- 3R-NbS2 (R3m), (0001) surface, ending in S over Nb, from the bulk band edges: r2SCAN+rVV10 electron affinity (EA) 6.06 eV